Q: What does DFT (r2SCAN) give for Zr$_4$TlC$_3$Sb [R3m]?
A: The magnetization M is 0.00 μ_B/atom.

Q: What does DFT (r2SCAN) give for ZrWC2 [P63/mmc]?
A: The magnetization M is 0.00 μ_B/atom.

Q: What does DFT (r2SCAN) give for K$_2$NiCu$_4$F$_2$ [P4/nmm] (remark: the magnetic order is undecided)?
A: The magnetization M is 0.01 μ_B/atom.

Q: What does DFT (r2SCAN) give for HfGe$_{24}$Si$_{11}$O$_{72}$ [P222]?
A: The magnetization M is 0.00 μ_B/atom.

Q: What does DFT (r2SCAN) give for LiCdZn$_7$GaSe$_2$S$_8$ [P2$_1$]?
A: The magnetization M is 0.00 μ_B/atom.

Q: What does DFT (r2SCAN) give for MgZr$_6$Ga [Fm$\bar{3}$m]?
A: The magnetization M is 0.00 μ_B/atom.

Task: estimate the DFT (r2SCAN) result for Ir$_3$Pd$_{13}$Sb$_{16}$ [P$\bar{3}$m1].
Answer: magnetization M 0.00 μ_B/atom

Q: What does DFT (r2SCAN) give for Ni$_{13}$Pd$_2$ [P$\bar{1}$]?
A: The magnetization M is 0.68 μ_B/atom.

Q: What does DFT (r2SCAN) give for ErPdAs [F$\bar{4}$3m] (remark: 4f moments left out)?
A: The magnetization M is 0.00 μ_B/atom.

Task: estimate the DFT (r2SCAN) result for ThVN$_3$ [Pm$\bar{3}$m].
Answer: magnetization M 0.00 μ_B/atom

Task: estimate the r²SCAN+rVV10 result for SnSb2O6(OH)2 [C2/m].
Answer: magnetization M 0.00 μ_B/atom

Q: What does DFT (r2SCAN) give for Mn2AlC [P63/mmc]?
A: The magnetization M is 0.00 μ_B/atom.

Task: estimate the r²SCAN+rVV10 result for InSn$_2$Te$_2$Br [Cmcm].
Answer: magnetization M 0.00 μ_B/atom

Task: estimate the DFT (r2SCAN) result for NdAg9Au17 [Imm2] (remark: 4f moments left out).
Answer: magnetization M 0.00 μ_B/atom

Task: estimate the DFT (r2SCAN) result for cubic spinel Zn$_2$GeO$_4$.
Answer: magnetization M 0.00 μ_B/atom

Task: estimate the HSEsol result for MgAl$_4$O$_7$ [C2/c].
Answer: magnetization M 0.00 μ_B/atom